Calculations on the (0 0 1) surface plane of β-gallium oxide (22.3 Å thin film) with DFT-LDA yield a mean distance to the nearest neighbour of 1.836 Å, a distance between the film's outermost nuclei of 21.42 Å and a shortest distance between two atoms of 1.774 Å. With PBE+D3(BJ), we obtain for a sheet of SnPtS2Se2 (C2/m) (2 layers) a mean distance to the nearest neighbour of 2.483 Å, a height between the outermost atoms of 8.851 Å and a mean spacing of the layers of 5.699 Å.